Simulation summary

Crystal; Symmetry; Case; Functional; Remark; Result
Ga4AlInN6; Cmmm; +1.6% uniaxial strain along [001], other dimensions held; evGW0@r2SCAN; -; calculated minimum direct energy gap 2.463 eV
Mg2P4Sr3; C2/m; +2% (100) biaxial strain, out-of-plane dimension fixed; PBEsol; -; "elastic strain energy 6.998 meV atom⁻¹; average of the two in-plane principal stresses (tension taken as positive) 2.357 GPa"
Au2GeSe3; Cmc21; -; PET-MAD-S 1.6 (machine-learned potential); doubtful: it relaxed to a cell whose proportions differ from the given one's by over 8%; energy relative to the Cc phase -15.93 meV atom⁻¹
Na2NbS4V; P-6m2; -; HSE06; -; calculated minimum direct energy gap 0.543 eV
Hg3Mg2S6Zn; P3m1; -; PBEsol; without LO-TO splitting; highest Γ-point phonon frequency 377 1/cm
NiSbU; P63/mmc; -; r2SCAN; -; calculated band gap 0.00 eV
Nb2O5Sr; Cmmm; -; PBEsol; -; "ρ 5.993 g/cm³; mean nearest-neighbour (NN) spacing 2.093 Å; lattice parameter along the a axis 4.092 Å; unit-cell parameter b 12.14 Å; cell length c 3.942 Å; average first-shell bond length around the Nb site 1.974 Å"
InIr2Y; P63/mmc; -; MACE-MPA-0 (machine-learned potential); -; ΔHf -0.43 eV atom⁻¹
PPtRu; F-43m; (110) biaxial strain, ε = +0.5%; PET-OMAD-S (machine-learned potential); -; "elastic strain energy 0.704 meV atom⁻¹; average of the two in-plane principal stresses (tension taken as positive) 1.556 GPa"
Hf4Ir3Au; Pm; -; PBEsol; -; ΔHf -0.81 eV atom⁻¹
Au3SiY2; Pmm2; (100) biaxial strain, ε = +1.5%; r2SCAN; doubtful; elastic strain energy 7.727 meV atom⁻¹
PbSnZn2Te4; P3m1; -; LDA; -; ΔHf -0.19 eV atom⁻¹
C4H3Cl2NS; P21/c; -; PET-OMAD-S+D3(BJ) (machine-learned potential); without LO-TO splitting; highest Γ-point phonon frequency 3129 1/cm
CdRu4Y6Zn; P4/mmm; -2.25% [001] uniaxial strain; r2SCAN; -; mean transverse normal strain 0.627 %
Al3As3Ga2P2; Cm; -; GFN1-xTB (tight binding); -; elastic-constant Debye temperature TD 348.5 K
Hf6CSb; R-3; -; HSE06; -; calculated band gap 0.00 eV
Pb3Be3S2Se4; Cm; -1.5% uniaxial strain along [010]; HSE06; -; "strong-absorption edge at α = 10 × 10⁴ cm⁻¹ 2.432 eV; 193 nm refractive index 2.030; extinction coefficient at 193 nm 2.014"
Cu3Ge; P63/mmc; -; r2SCAN; -; ΔHf 0.01 eV atom⁻¹
AlGaO3; C2/c; -1.6% biaxial strain in the (001) plane; r2SCAN; -; "longest Ga bond length in the first coordination shell 1.869 Å; strain perpendicular to the (001) plane 1.250 %"
BaAs2O6; C2/c; +1.5% uniaxial strain along [001]; PBEsol; -; electron effective mass 0.48 m0
As3Cu4MnY2; P-4m2; -; PBEsol; -; V/N 16.2 Å3/atom
Nb3S6W; R3; -; PBEsol; -; ΔHf -0.96 eV atom⁻¹
ScHfP2; R-3m; -; PBEsol+SOC; -; "density of states within about 0.2 eV of the Fermi energy 0.354 states/eV per atom; average Fermi velocity 6.686 10⁵ m/s"
YNiAl4Sn2; R-3m; -; r2SCAN+rVV10; -; density of states within about 0.2 eV of the Fermi energy 0.200 states/eV per atom